Computed values

| crystal | space group | system | functional | remark | result |
|---|---|---|---|---|---|
| LaPdAs | I4_1md, no. 109 | - | SevenNet-l3i5 (machine-learned potential) | - | G_Hill 18.32 GPa; isotropic Young's modulus in the Voigt–Reuss–Hill (VRH) scheme 51.46 GPa; stiffness matrix element C11 119.4 GPa; stiffness matrix element C12 67.87 GPa; stiffness matrix element C13 73.48 GPa; stiffness matrix element C33 144.6 GPa |
| TiCu2Zn | F-43m, no. 216 | - | DFT (r2SCAN) | - | average volume per atom 13.1 Å³/atom |
| thortveitite-type chromium(II) diphosphate | - | - | rev-vdW-DF2+U | not the ground state | maximum local spin moment 3.827 Bohr magnetons |
| TaRu2Cu | I-4m2, no. 119 | - | DFT-PBEsol | without LO-TO splitting | highest optical phonon frequency at Γ 227 cm^-1 |
| In5As4Sb | I-4, no. 82 | - | hybrid DFT (HSE06) | - | average volume per atom 29.7 Å³/atom |
| SrCu2GeP | I4mm, no. 107 | - | DFT (r2SCAN) | - | average volume per atom 17.4 Å³/atom |
| Si2GeSn | P3m1, no. 156 | - | SCAN | - | average volume per atom 23.9 Å³/atom |
| ZrNbMoRu | F-43m | - | hybrid DFT (HSE06) | - | bulk elastic modulus 214 GPa |
| SrPb5Te6 | C2/m, no. 12 | +4.5% biaxial strain parallel to (010) | DFT (r2SCAN) | - | average volume per atom 37.6 Å³/atom |
| stannite CZGSe | - | - | DFT (LDA) | - | electronic density of states near the Fermi level (within about 0.4 eV) 0.132 states/eV per atom |
| Nb4Co | Fmmm | - | DFT (r2SCAN) | - | electronic density of states near the Fermi level (within about 0.2 eV) 1.138 states/eV per atom |
| moissanite-6H (silicon carbide) | - | +1% biaxial strain parallel to (11-20) | DFT (r2SCAN) | - | strain energy 3.662 meV atom⁻¹; mean biaxial stress (tension positive) 5.598 GPa |